r2SCAN meta-GGA run on tantalum cobalt boride (TaCoB₃) (Cmcm), (131) surface, spin-unpolarized finished: work function Φ = 4.67 eV
r2SCAN meta-GGA run on scandium titanium oxide (ScTiO₃) (Pnma), (111) surface (remark: may be polar) finished: γ_surf = 1.53 J m⁻²
rev-vdW-DF2 run on Ga₈SbBr₈Cl₇ (P2) finished: ρ_calc = 3.58 g/cm³, ΔE vs. competing phases = 90 meV/atom
r2SCAN+rVV10 run on lanthanum rhodium arsenide (LaRh₂As) (Cmcm) finished: bulk modulus B0 = 142 GPa
r2SCAN meta-GGA run on orthorhombic perovskite NdInO₃ finished: mean atomic volume = 13.7 Å3/atom
r2SCAN+rVV10 run on gold aluminum sulfide (AuAlS₂) (R3̄m), (011̄2) surface finished: γ_surf = 0.55 J m⁻²
DD-r2SCANH run on CaSiN2 (I-42d) finished: excess of the smallest direct bandgap over the fundamental bandgap at the DD-r2SCANH level = 0.17 eV
r2SCAN meta-GGA run on gadolinium uranium oxide (Gd₂UO₆) (P3̄m1) finished: maximum local magnetic moment = 6.86 Bohr magnetons, magnetic polarization J = 0.00 T, energy by which FM order is favored over the best competing order = -3 meV per magnetic atom